Simulation summary

Task: estimate the DFT-PBE result for GeN$_{8}$Si$_{5}$ [Pm] (ε$_{biax}$ = -0.75% in the (001) plane).
Answer: volume 10.8 Å³/atom